compound, symmetry, theory, magnetic moment [Bohr magnetons per atom]
Co7Cu, Fm-3m, PBEsol+SOC, 1.36